Simulation summary

| Crystal | Space group | Case | Theory | Remark | Result |
|---|---|---|---|---|---|
| baddeleyite-type hafnium oxide | - | Hf-site Ir (Ir_Hf), charge 0, spin 1/2, about C1 symmetry, nucleus: O with 1 Ir at 2.13 Å and 3 Hf at 2.17 to 2.32 Å, 2.13 Å from the atom with the most spin | PBEsol on HSE06 geometries | - | isotropic ¹⁷O hyperfine constant A_iso -6.54 MHz; axial component of the ¹⁷O hyperfine tensor, (A∥ − A_iso)/2 -3.50 MHz; eQV_zz/h at the ¹⁷O nucleus -4.08 MHz; integrated spin magnetization in the atom's Voronoi volume 0.021 electrons |
| HZO (HfZrO₄) | Pc | Sr–C complex (Sr_Hf–C_O), polar orthorhombic phase, Hf and Zr in alternate (001) planes, charge -1, spin 1/2, on the O site with 2 Hf and 1 Zr at a mean 2.11 Å, about C1 symmetry, nucleus: O with 1 C at 1.45 Å, 2 Zr at 2.27 to 2.28 Å and 2 Hf at 2.28 to 2.60 Å, 1.45 Å from the atom with the most spin | PBEsol on HSE06 geometries | - | isotropic ¹⁷O hyperfine constant A_iso -3.61 MHz; axial component of the ¹⁷O hyperfine tensor, (A∥ − A_iso)/2 -13.9 MHz; eQV_zz/h at the ¹⁷O nucleus -6.46 MHz; integrated spin magnetization in the atom's Voronoi volume 0.089 electrons |
| sapphire (alumina) | - | Al-site Pt (Pt_Al), charge 0, spin 1/2, about C1 symmetry, nucleus: O with 4 Al at 1.82 to 2.01 Å, 4.26 Å from the atom with the most spin | PBEsol on HSE06 geometries | - | isotropic ¹⁷O hyperfine constant A_iso -6.96 MHz; axial component of the ¹⁷O hyperfine tensor, (A∥ − A_iso)/2 -1.44 MHz; integrated spin magnetization in the atom's Voronoi volume 0.009 electrons |
| baddeleyite (zirconia) | - | Si–Mg complex (Si_Zr–Mg_Zr), charge -1, spin 1/2, about C1 symmetry, nucleus: O with 2 Zr at 2.09 to 2.15 Å, with the most spin | r2SCAN on HSE06 geometries | this charge is never the stable one; in a test radical the isotropic part was over 25% off the all-electron value | isotropic ¹⁷O hyperfine constant A_iso -94.9 MHz; axial component of the ¹⁷O hyperfine tensor, (A∥ − A_iso)/2 -120 MHz |